crystal; case; functional; remark; barrier for the whole wall to move one step, with oxygen staying in its cation tetrahedron [mJ/m²]
180° DW on (100) in o-HfO₂ (Pca21); with the tetragonal pattern kept and the polar layers shifted by half a cell, at -2% biaxial strain across the polar axis; LDA on r²SCAN+rVV10 geometries; not checked against measurements; 3.0